We ran r²SCAN+rVV10 on the reaction SiMe3(NMe2) → C5H14NSi* + H* (by C-H scission, with the H going to the surface's Cl; SiMe3(NMe2) = (dimethylamino)trimethylsilane) on Cu(100), with half a layer of Cl in fourfold hollows (c(2×2)) (1.01 nm² cell) and found that its q_Bader of the reacting Cu atom at the transition state is 0.16 e, its q_Bader of the reacting Cl atom at the transition state is -0.39 e, its q_Bader of the reacting C atom at the transition state is 0.44 e and its q_Bader of the reacting H atom at the transition state is 0.31 e.